## Y2Co2Ga [P4/mbm], neutral Ga-on-Co antisite, 30-atom cell
r2SCAN+rVV10 results
density of states within about 0.4 eV of the Fermi energy: 0.764 states/eV per atom
spin polarization around the Fermi energy: -29.03 %
total spin magnetic moment of the cell: 9.776 Bohr magnetons
largest single-site spin moment (m<sub>max</sub>): 1.402 Bohr magnetons

## Mg3ZrCu8 [P3m1], Fe substituting for Cu (site 1 of 4), 1 in 24
r²SCAN results
density of states within about 0.4 eV of the Fermi energy: 0.433 states/eV per atom
spin polarization around the Fermi energy: -5.34 %
total spin magnetic moment of the cell: 3.102 Bohr magnetons
largest single-site spin moment (m<sub>max</sub>): 2.967 Bohr magnetons

## Co<sub>2</sub>NiCuAl<sub>4</sub> [Amm2, #38]
HSE results
density of states within about 0.4 eV of the Fermi energy: 0.249 states/eV per atom

## Mn<sub>2</sub>FeCoN<sub>4</sub> [I-4, #82], Zn<sub>Mn</sub> defect (site 1 of 2), 1 out of 8
r²SCAN results
density of states within about 0.4 eV of the Fermi energy: 0.612 states/eV per atom

## V<sub>2</sub>Te [P4/nmm, #129], S<sub>Te</sub> defect, 1 out of 8
r2SCAN+SOC results
density of states within about 0.4 eV of the Fermi energy: 0.768 states/eV per atom

## Ta<sub>4</sub>AuC<sub>3</sub> [P6<sub>3</sub>/mmc, #194], B<sub>C</sub> defect (site 2 of 2), 5.56% B doping
HSE results
density of states within about 0.4 eV of the Fermi energy: 0.315 states/eV per atom

## AgCuAl<sub>6</sub> [Fm-3m, #225], neutral V<sub>Al</sub> defect, simulation box of 32 atoms
HSE results
density of states within about 0.4 eV of the Fermi energy: 0.298 states/eV per atom

## ScNi<sub>6</sub>P<sub>4</sub> [P-6m2, #187], neutral V<sub>P</sub> defect (6-fold site), simulation box of 33 atoms
mTASK results
density of states within about 0.4 eV of the Fermi energy: 0.467 states/eV per atom

## Pd<sub>3</sub>Sn [I4/mmm, #139], neutral H<sub>i</sub> defect, simulation box of 32 atoms
GGA-PBEsol results
density of states within about 0.4 eV of the Fermi energy: 0.377 states/eV per atom

## 1T-tantalum disulfide, Na<sub>Ta</sub> defect, 25% Na doping
DFT-LDA results
density of states within about 0.4 eV of the Fermi energy: 0.309 states/eV per atom

## CrAu6In [P4/mmm], Fe substituting for Cr, 1 in 4
r2SCAN+rVV10 results
remark: not the ground state; doubtful: the run may have ended in a false, metastable or unconverged electronic or spin state
density of states within about 0.4 eV of the Fermi energy: 0.391 states/eV per atom
spin polarization around the Fermi energy: -4.73 %

## La2PtPdP2 [P-6m2], neutral P vacancy (next to 3 Pt), 24-atom cell
r²SCAN results
density of states within about 0.4 eV of the Fermi energy: 0.379 states/eV per atom

## NbCr<sub>6</sub>Ge<sub>6</sub> [P6/mmm, #191]
GGA-PBEsol results
density of states within about 0.4 eV of the Fermi energy: 0.966 states/eV per atom

## ordered GaP<sub>0.25</sub>Sb<sub>0.75</sub> [P-43m, #215]
GGA-PBEsol results
density of states within about 0.4 eV of the Fermi energy: 0.059 states/eV per atom
VRH shear modulus G: 34.12 GPa
E<sub>Hill</sub>: 85.48 GPa
C<sub>11</sub>: 90.38 GPa
C<sub>12</sub>: 41.14 GPa
C<sub>44</sub>: 42.47 GPa

## ScHCl [R-3m, #166], Lu<sub>Sc</sub> defect, 1 out of 8
HSE12s results
density of states within about 0.4 eV of the Fermi energy: 0.182 states/eV per atom

## Ti6AlAs2 [P31m], neutral Al-on-As antisite, 27-atom cell
HSE results
density of states within about 0.4 eV of the Fermi energy: 0.475 states/eV per atom

## NbWAlC [P-3m1, #164], neutral Al<sub>Nb</sub> defect, simulation box of 32 atoms
HSE results
density of states within about 0.4 eV of the Fermi energy: 0.303 states/eV per atom

## Y8CSe3S4 [R-3m], neutral C-on-S antisite (site 2 of 2), 32-atom cell
DFT-LDA results
density of states within about 0.4 eV of the Fermi energy: 0.324 states/eV per atom

## W<sub>3</sub>SnS<sub>4</sub>Se<sub>4</sub> [Pm, #6], neutral V<sub>Se</sub> defect (site 1 of 4), simulation box of 24 atoms
GFN1-xTB (tight binding) results
remark: doubtful: it relaxed to a cell whose proportions differ from the given one's by over 8%
density of states within about 0.4 eV of the Fermi energy: 0.193 states/eV per atom

## Hf<sub>3</sub>Ti<sub>7</sub>Ga<sub>3</sub>Sb<sub>3</sub> [P-62m, #189], Ge<sub>Sb</sub> defect, 1 out of 6
HSE results
density of states within about 0.4 eV of the Fermi energy: 0.441 states/eV per atom

## NbTi<sub>5</sub>C<sub>6</sub> [P-3m1, #164], neutral O<sub>i</sub> defect, simulation box of 48 atoms
HISS results
density of states within about 0.4 eV of the Fermi energy: 0.137 states/eV per atom

## W<sub>2</sub>Cr<sub>2</sub>CN<sub>3</sub> [P-6m2, #187], Mo<sub>W</sub> defect, 5.56% Mo doping
BEEF-vdW results
density of states within about 0.4 eV of the Fermi energy: 0.584 states/eV per atom

## Rb<sub>2</sub>CoS<sub>2</sub> [Ibam, #72], P<sub>S</sub> defect, 12.5% P doping
GGA-PBEsol results
remark: not the ground state; doubtful
density of states within about 0.4 eV of the Fermi energy: 0.596 states/eV per atom
spin polarization around the Fermi energy: -40.44 %
total spin magnetic moment of the cell: 7 Bohr magnetons
largest single-site spin moment (m<sub>max</sub>): 2.067 Bohr magnetons

## Si<sub>5</sub>C [P2/m, #10], Sb<sub>Si</sub> defect (site 3 of 5), 1 out of 20
r2SCAN+SOC results
density of states within about 0.4 eV of the Fermi energy: 0.101 states/eV per atom

## YFe<sub>2</sub>Ga<sub>2</sub>C [P4/mmm, #123]
OFR2 results
density of states within about 0.4 eV of the Fermi energy: 0.616 states/eV per atom

## palladium trifluoride (PdF<sub>3</sub>) [R-3c, #167]
DFT-LDA results
density of states within about 0.4 eV of the Fermi energy: 0.568 states/eV per atom

## MgPd<sub>2</sub>Ga [P6<sub>3</sub>/mmc, #194], Ge<sub>Ga</sub> defect, 1 out of 8
optPBE-vdW results
density of states within about 0.4 eV of the Fermi energy: 0.395 states/eV per atom

## Nb<sub>5</sub>C<sub>2</sub> [C2/c, #15]
r²SCAN results
density of states within about 0.4 eV of the Fermi energy: 0.587 states/eV per atom

## LuCuSi [P63/mmc], La substituting for Lu, 1 in 8
HSE results
density of states within about 0.4 eV of the Fermi energy: 0.228 states/eV per atom

## NbMo<sub>5</sub>Pt<sub>2</sub> [P-4m2, #115], Zn<sub>Pt</sub> defect, 1 out of 8
GGA-PBEsol results
density of states within about 0.4 eV of the Fermi energy: 0.972 states/eV per atom

## Hf3Ta2S5Se5 [P3m1], neutral Ta vacancy (site 1 of 2), 45-atom cell
r²SCAN results
density of states within about 0.4 eV of the Fermi energy: 0.221 states/eV per atom

## GeNbSi2Ta2Ti3 [No. 38]
LDA+SOC results
density of states within about 0.4 eV of the Fermi energy: 0.780 states/eV per atom